{"formula": "Co(H2PO4)2·2H2O", "sg": "P21/c", "xc": "HSE06 hybrid DFT", "theoretical direct gap Eg^dir [eV]": 5.12}
{"formula": "YMg9Pd2", "sg": "I41/amd", "xc": "r2SCAN meta-GGA", "unscreened free-carrier plasma energy ħω_p [eV]": 3.61, "lowest unscreened intraband plasma energy over electric-field directions [eV]": 3.46, "energy of the lowest-lying plasmon [eV]": 11.01, "localised surface plasmon Q factor (−ε1/ε2) for 633 nm light": 1.1, "solar-weighted absorptance of an optically thick sample [%]": 27, "light transmittance τv of a 10 nm layer [%]": 32}
{"formula": "Sc2HfSi2", "sg": "P4/mbm", "xc": "r2SCAN meta-GGA", "DOS at EF [per eV per atom]": 0.87}
{"formula": "YPd3Al2", "sg": "P6/mmm", "xc": "r2SCAN meta-GGA", "interband contribution to ε2 at 0.5 eV": 41, "interband contribution to ε2 at 0.75 eV": 34, "interband contribution to ε2 at 1 eV": 28, "interband contribution to ε2 at 1.25 eV": 20, "interband contribution to ε2 at 1.5 eV": 15, "interband contribution to ε2 at 2 eV": 10}
{"formula": "BaMn2Sn2", "sg": "I4/mmm", "xc": "r2SCAN meta-GGA", "modulus of the Mn atomic spin moment with SO coupling [μB]": 4.14}
{"formula": "Y2Pd4AlSn3", "sg": "P-4m2", "xc": "r2SCAN meta-GGA", "interband contribution to ε2 at 0.5 eV": 63, "interband contribution to ε2 at 0.75 eV": 38, "interband contribution to ε2 at 1 eV": 25, "interband contribution to ε2 at 1.25 eV": 17, "interband contribution to ε2 at 1.5 eV": 12, "interband contribution to ε2 at 2 eV": 9.5}
{"formula": "dolomite-type BaTi(BO3)2", "xc": "r2SCAN meta-GGA", "stiffness coefficient c15 [GPa]": -12.6}
{"formula": "Ba2Ca(BO3)2", "sg": "C2/m", "xc": "r2SCAN meta-GGA", "stiffness coefficient c11 [GPa]": 217, "stiffness coefficient c12 [GPa]": 62.2, "stiffness coefficient c13 [GPa]": 48.2, "stiffness coefficient c22 [GPa]": 204, "stiffness coefficient c23 [GPa]": 52.3, "stiffness coefficient c33 [GPa]": 95.3}
{"formula": "PbAl2Ti2O8", "sg": "P-3", "xc": "r2SCAN meta-GGA", "effective mass of electrons in the (001) plane [m_0]": 5.7, "electron effective mass along c [m_0]": 6.2}
{"formula": "RbInSnBr6", "sg": "P312", "xc": "r2SCAN+rVV10", "electron effective mass m* [m_0]": 0.86}
{"formula": "TiVMnN", "sg": "I4mm", "xc": "r2SCAN meta-GGA", "mean V spin magnetic moment including the spin polarization it induces [μB]": 1.54, "mean Mn spin magnetic moment including the spin polarization it induces [μB]": 2.2}
{"formula": "BaSe2F10", "sg": "C2/c", "xc": "r2SCAN+rVV10", "5p orbital population per Ba atom (occupied states)": 6.0, "VBM-referenced center of mass of the occupied Ba 5p partial DOS [eV]": -9.42, "4p orbital population per Se atom (occupied states)": 1.7, "VBM-referenced center of mass of the occupied Se 4p partial DOS [eV]": -5.38, "2p orbital population per F atom (occupied states)": 5.5, "VBM-referenced center of mass of the occupied F 2p partial DOS [eV]": -2.79}